Simulation summary

γ-TeO2; DFT (r2SCAN) (remark: signs depend on the cell's orientation); electronic contribution to the Pockels coefficient r41 0.13 pm/V; electronic contribution to the Pockels coefficient r52 0.13 pm/V; electronic contribution to the Pockels coefficient r63 0.14 pm/V
Ba2Mg(BO3)2 [R-3m]; DFT (r2SCAN); average vibrational frequency of the barium atoms 111 cm⁻¹; average vibrational frequency of the magnesium atoms 302 cm⁻¹; average vibrational frequency of the boron atoms 889 cm⁻¹; average vibrational frequency of the oxygen atoms 456 cm⁻¹
Sr2MnN3 [Cmce], temp. 300 K; DFT (r2SCAN); phonon thermal conductivity (κph) 3.7 W/(m K); lattice thermal conductivity κ_pure of isotopically pure material 3.7 W/(m K); lattice thermal conductivity at a grain size of 100 nm 2.7 W/(m K); lattice thermal diffusivity (D_lat) 1.7 mm²/s; volumetric heat capacity at constant volume 2.14 MJ/(m³ K); heat-capacity-weighted relative anharmonic linewidth (% of phonon frequency) 2.3
hilgardite-type Sr2B5O9Cl; DFT (r2SCAN); B–O nearest-neighbor distance 1.35 angstrom; Sr–O nearest-neighbor distance 2.50 angstrom; Sr–Cl nearest-neighbor distance 2.96 angstrom